Calculated properties

amorphous In-Ga-O with In:Ga = 1:2, O atom (neighbours Ga at 1.86 Å (which has 5 O), Ga at 1.90 Å (5 O), In at 2.09 Å (5 O)), pristine, quenched model 8, 1 eV broadening, energies calibrated against the measured ZnO peak by r²SCAN with a full core hole (remark: not checked against measurements; a learned potential made the glass) => O K-edge absorption cross section at the 1st of 4 peaks 1.14 Mb, O K-edge absorption cross section at the 2nd of 4 peaks 0.80 Mb, photoabsorption cross-section σ at the 3rd of 4 O K-edge peaks 0.73 Mb, absolute height of the 4th of 4 oxygen K-edge XAS peaks 0.51 Mb
monoclinic ZrO2 (P21/c), Mn on Zr's site, charge +2, spin 1/2, about C1 symmetry, nucleus: O with 3 Zr at 2.16 to 2.23 Å, 2.96 Å from the atom with the most spin by HSE06 (remark: the ground state is unsure; may be spin-contaminated) => ¹⁷O HFC principal value Aii (lowest in magnitude) -70.5 MHz, intermediate-magnitude principal value of the ¹⁷O hyperfine tensor -71.5 MHz, oxygen-17 hyperfine interaction tensor eigenvalue farthest from zero 289 MHz, core correction A1c to the ¹⁷O Fermi-contact hyperfine coupling -104 MHz
4H-SiC, F_i–P_Si center, 4H polytype, charge 0, Cs symmetry, atom: the defect's P, with 4 C as neighbours by r2SCAN (remark: further local modes may be missing) => on-site IFC along the stiffest principal axis (rest of the lattice fixed) 30.3 eV/Å², second-largest eigenvalue of the single-atom Hessian (all other atoms frozen) 29.9 eV/Å², on-site IFC (softest axis, other atoms fixed) 26.9 eV/Å²
SnSSe (Se-Sn-S from the bottom) on PtSe2 bilayer in AbC CbA stacking, site letters run upward, cations lowercase and anions uppercase, layers constrained to equal in-plane lattice constants by HSE06-D3(BJ) on r²SCAN+rVV10 geometries (remark: not checked against measurements) => dipole potential step (upper vacuum relative to lower vacuum) -282.2 mV
B diffusion along the Σ9 (221)[1-10] STGB in bcc Mo by RPBE (remark: the same calculation in r2SCAN missed its lab check) => Q = E_f + Em along [1-10] (E_f = 0 if no defect must form) 1.38 eV, Q = E_f + Em along [11-4] (E_f = 0 if no defect must form) 2.02 eV, activation energy in the easiest direction minus the bulk value 0.18 eV, segregation-corrected activation energy difference, Qgb + E_seg − Q_bulk (easiest direction) -2.42 eV
polar o-phase HfO2 (Pca2_1) doped with Sr on 3.12% of cation sites, with 1.56% of the O sites vacant for charge compensation and a further 3.12% vacant uncompensated, σ = 0, Hf31SrO61 SQS (one configuration), monodomain, direction 1 = longest axis, direction 3 = +P defined from the fluorite structure by LDA (remark: not checked against measurements) => stiffness tensor element c44 89 GPa, stiffness tensor element c55 89 GPa, stiffness tensor element c66 125 GPa
adsorbate-free Ni(111) surface, ordered monolayer of the carboxylic acid C3H6O2 (R-COOH → RCOO* + ½ H2, R = ethyl) by r²SCAN+rVV10 on rev-vdW-DF2 geometries (remark: this kind of calculation missed its lab check) => surface coverage that minimizes the energy per molecule (out of 3.85, 4.81 and 5.5) 4.81 molecules/nm²
Hf0.5Zr0.5O2:Mg (Pca2₁, 6.25% cation-site substitution, 3.12% of O sites vacant for charge balance), lattice-matched to the polar phase's (111) plane under +2% biaxial strain, own minimum-energy orientation, cation disorder from a single Hf15Zr15Mg2O62 SQS by r²SCAN+rVV10 (remark: not checked against measurements) => shortest lattice parameter of the pseudocubic cell 5.089 Å, intermediate edge length of the pseudocubic cell 5.124 Å, longest pseudocubic lattice parameter 5.222 Å
amorphous indium gallium zinc oxide with an atomic ratio of In:Ga:Zn = 2:1:2, metal atom (of those within 4 Å) whose 1s level changes most at an O vacancy (charge +2) by r2SCAN (remark: such values missed their lab check; a learned potential made the glass; some sites include a lasting rearrangement of the glass) => average absolute value of e²qQ/h (C_Q) for ⁷¹Ga at 4 such sites occupied by gallium 22.7 MHz, smallest magnitude of the ⁷¹Ga quadrupole coupling constant C_Q over 4 sites where the metal is Ga 18.1 MHz, maximum magnitude of C_Q(⁷¹Ga) over 4 such Ga sites 34.9 MHz, 1σ spread in the absolute ⁷¹Ga quadrupole coupling constant C_Q across 4 sites where the atom is Ga 8.1 MHz
As on Ga's site near the interface of HfO2 on GaAs(110), 1.1 Å into the GaAs from interface 2, the lower (110) face of GaAs against HfO2, at a site bonded to 3 As + 1 O by r2SCAN (remark: one site in one model; one charge is only metastable; includes a wider rearrangement of the stack; not converged with the cell's size; the same calculation in HSE06 missed its lab check) => E(0/-1) − EV, with EV of GaAs 0.87 eV
Mo(N(CH3)2)3(NH3)* → Mo(N(CH3)2)3(NH2)* + H* on Mo/N-terminated β-Mo2N(001) by harmonic transition-state theory on r²SCAN+rVV10//rev-vdW-DF2 (remark: the same calculation in rev-vdW-DF2 missed its lab check on barriers; may include the slab's own magnetism; the barrier may be too low, as DFT didn't follow the whole path) => log₁₀ of the forward rate constant kf (s⁻¹) at 200 °C 4.2, log₁₀ of the forward rate constant kf (s⁻¹) at 300 °C 5.6, log₁₀ of the forward rate constant kf (s⁻¹) at 400 °C 6.5, log10 of the site-normalized backward rate constant in s⁻¹ at unit coverages, 300 °C -3.5
CoSi2(111) with an Si-Co-Si surface trilayer, originally bare, with an adsorbed Cl density of 12.8 atoms nm⁻², 1.10 nm² surface cell by r²SCAN+rVV10 (remark: a rebuilt layer, which a real surface needn't reach; from a provisional projection) => mean ICOHP in the starting surface of the silicon–cobalt back bonds that remain intact, surface Si subsequently bonded to 1 added Cl -2.43 eV, mean ICOHP of the intact Si–Co back bonds after modification, for surface Si bonded to 1 added Cl -1.68 eV
monoclinic HfO2 (P21/c), S on O's site next to Ta on Hf's site, charge 0, spin 1/2, on the O site with 3 Hf at a mean 2.08 Å, about C1 symmetry, nucleus: O with 1 Ta at 2.11 Å and 3 Hf at 2.15 to 2.24 Å, 2.11 Å from the atom with the most spin by PBEsol on HSE06 geometries => a_iso(¹⁷O) 0.29 MHz, ¹⁷O dipolar hyperfine coupling T (A∥ = a_iso + 2T) -3.00 MHz, CQ(¹⁷O) 1.01 MHz, Voronoi atomic spin population ρ 0.029 electrons
amorphous In-Zn-O with In:Zn = 5:1, In atom (neighbours O at 2.14, 2.15, 2.16 and 2.26 Å; H at 1.79 Å; nearest metal Zn at 3.04 Å; 1.79 Å from the defect) at an O vacancy holding one H (charge +1; as H on metal; the missing O was bonded to 4 In; nearest metals In at 2.0 Å, In at 2.4 Å, In at 2.4 Å, In at 2.9 Å and In at 3.4 Å) by LAK ΔSCF on r²SCAN geometries (remark: not checked against measurements; a learned potential made the glass; without the cell's charged background, about 0.2 eV higher per unit of positive charge) => In 3d BE shift vs. mean In BE of the defect-free film 0.19 eV
zinc-blende ZnS (F-43m, no. 216), N_S, N↑ − N↓ equivalent to 1 μB at q = +2 and 0 μB at q = +1 by r2SCAN (remark: it has rearranged away from the named sites; one charge would lose its carrier to a band; this method missed its lab check) => ε(2+/+) − Ev -0.35 eV, Ec − ε(2+/+) 3.06 eV
ZnO(10-10) (wurtzite), hydroxylated, with 3.0 terminal OH/nm², 3.0 bridging OH/nm² and 3.0 H2O/nm², C atom (in C8H25HfN4; bonded to 3 H and N; one of 8 alike) of reacted Hf(NMe2)4 (turned into C8H25HfN4 (with H from the slab, on O)), coverage = 0.75/nm2 by r²SCAN ΔSCF on r²SCAN+rVV10 geometries (remark: its lab check passed, but had no case like this; other products may be lower) => C 1s BE (vs. E_vac of the adsorbate-free surface, one-point calibration to experiment) 290.34 eV